DFT results

| Compound | Symmetry | System | Method | Result |
|---|---|---|---|---|
| tetragonal CuIn$_{4}$Ni | P4/mmm | in the unit cell of NiAuIn$_{4}$ | DFT-HSE06 | computed band gap 0.00 eV |
| SrIrO6I | P312 | - | PBEsol+U | lowest optical phonon at the zone centre (negative if imaginary) 123.6 cm⁻¹ |